Al3 Hf1 in I4/mmm, anti-site disordering, D022 structure, long-range order parameter 0.75, where 1 is ordered and 0 random; LDA on PBEsol geometries; electronic density of states at the Fermi energy, N(E_F) 0.43 states/(eV atom); excess energy per atom over the defect-free crystal 0.121 eV/atom
alpha-silicon nitride in P31c, H at an interstitial site; DD-RSH-CAM (remark: a lower state may be missing; this method missed its lab check); (+1/-1) level relative to the valence band maximum 4.40 eV; (+1/-1) level's depth below the conduction band minimum 2.85 eV
clean Ru(0001), N atom (bonded to 2 C, and to Ru of the surface) of intact adsorbed 1,2,4-triazole, coverage 0.99 per nm²; r²SCAN+rVV10; minimum N–C bond length 1.37 Å; longest N-C bond distance 1.38 Å; distance from adsorbate N to the bonded surface Ru atom 2.14 Å; vertical distance above the highest heavy atom of the adsorbate-free surface 2.2 Å
amorphous In-Ga-Zn-O (In:Ga:Zn = 5:1:3), In atom (bonded to 6 O at 2.08 to 2.39 Å), defect-free, quenched sample 2; LAK on r²SCAN geometries (remark: such values missed their lab check, which had only other elements; a learned potential made the glass); nuclear quadrupole interaction constant C_Q(¹¹⁵In) -102 MHz
organosilicate glass (SiCOH) with one methyl group to three Si (modelled as Si30C10O55H30), reaction Si-O + H2 → Si-H + H-O of one molecule with one Si-O bond, at the bond with the lowest transition state found; r²SCAN+rVV10 (remark: barely checked against measurements; the glass is a bond-switching model; probably about 0.2 eV too low, to judge by coupled cluster on molecules); E_TS − E(lowest state of the molecule beside the bond) 2.20 eV
gas-phase dissociative ionization e⁻ + RuMe(CO)2 → RuMe(CO)⁺ + CO + 2 e⁻; B2GP-PLYP-D3(BJ)//ωB97X-D3(BJ) (remark: not checked against measurements); thermodynamic energy threshold E_thr at 0 K 9.38 eV
gaseous WCl3Br2, name: dibromotrichlorotungsten; ωB97X-D3(BJ); smallest angle between two W–Cl bonds at the same W atom 92 °; widest Cl–W–Cl angle 175 °
AlN(10-10) with one NH2 on each surface Al atom and one H on each surface N atom, Cl atom (in ClH2Si; bonded to Si; accepting 3 H bonds from N) of the adsorbed product of the step N-H* + SiH2Cl2 → N-SiH2Cl* + HCl, coverage 1.08 per nm²; PBEsol ΔSCF on r²SCAN+rVV10 geometries (remark: not checked against measurements; the product may have lower forms); Cl 2p3/2 binding energy shift relative to Cl bonded to Si in gas-phase SiH2Cl2 -4.70 eV
amorphous InGaZnO4 with a low mass density of 5.24 g cm⁻³, Zn atom (bonded to 4 O; 3.59 Å from the defect) at an O vacancy (charge +2; the missing O was bonded to 1 In, 1 Ga and 1 Zn; nearest metals Zn at 2.2 Å, Ga at 3.0 Å, Zn at 3.4 Å, In at 3.4 Å and Zn at 3.4 Å); LAK on r²SCAN geometries (remark: such values missed their lab check; a learned potential made the glass; the structure isn't a minimum in HSE06; includes a lasting rearrangement of the glass; the sign means little, as η is near 1); ⁶⁷Zn quadrupole coupling C_Q (eQV_zz/h) -15.1 MHz
gas-phase DI process e⁻ + TiF2(OH)2 → 2e⁻ + TiF2(OH)⁺ + OH; r²SCAN-D4//ωB97X-D3(BJ) (remark: not checked against measurements); thermodynamic energy threshold E_thr at 0 K 13.05 eV
the aqueous cleavage of the Ge-Ge bond of Ge(GeH3)2F-GeH3 (a cluster model of germanium) by F⁻, 3 further explicit waters, etchant at 1 mol/L, associative path; LC-ωPBE-D3(BJ)/SMD//B3LYP-D4 (remark: this method missed its lab check; the change with temperature is unreliable; ωB97M-V's barriers for Ge and SiGe are far above those from measured etch rates); decadic logarithm of the Eyring–Polanyi rate per bond in s⁻¹ at 80 °C with etchant at 1 mol dm⁻³ -10.7
Cu in Fm-3m, H migration by the interstitial mechanism, no tunneling; r²SCAN + harmonic transition-state theory (remark: this method missed its lab check on activation energies); deuterium-to-hydrogen diffusivity ratio at 100 °C 1.19; deuterium-to-hydrogen diffusivity ratio at 400 °C 0.87; deuterium-to-hydrogen diffusivity ratio at 800 °C 0.78
LiI(g) + e⁻ → Li⁻(g) + I(g); ωB97M-V//ωB97X-D3(BJ) (remark: not checked against measurements); thermodynamic energy threshold E_thr at 0 K 3.02 eV
gas-phase dissociative electron attachment e⁻ + SnH2Et → SnH2⁻ + C2H5; B2GP-PLYP-D3(BJ)//ωB97X-D3(BJ) (remark: not checked against measurements); thermodynamic energy threshold E_thr at 0 K 0.41 eV
Ge–H bond rupture by F⁻(aq) in the Ge model cluster Ge(GeH3)(OH)2–H, 3 further explicit waters, etchant at 1 mol/L, associative path; ωB97M-V/SMD//B3LYP-D4 (remark: this method missed its lab check); Gibbs free energy of the product complex relative to the separated reactants at 25 °C 8.8 kJ mol⁻¹
Pd2B in Pnnm; DFT (PBEsol) (remark: not checked against measurements); G/A (ballistic) across (001) 0.433 ×10¹⁵ S/m²; G/A (ballistic) across (100) 0.592 ×10¹⁵ S/m²; G/A (ballistic) across (010) 0.869 ×10¹⁵ S/m²; G/A (ballistic) across (110) 0.705 ×10¹⁵ S/m²; G/A (ballistic) across (101) 0.522 ×10¹⁵ S/m²; G/A (ballistic) across (011) 0.549 ×10¹⁵ S/m²